{"formula": "CdSe", "sg": "P3121, trigonal", "xc": "r2SCAN meta-GGA", "mass density [g/cm^3]": 6.271, "mean nearest-neighbour distance [Å]": 2.645, "lattice parameter a [Å]": 4.209, "length of lattice vector c [Å]": 9.908, "mean Se-site bond distance (CN = 4) [Å]": 2.696, "experimental value": "CdSe (hexagonal 6mm, P63mc): density 5684 kg/m³"}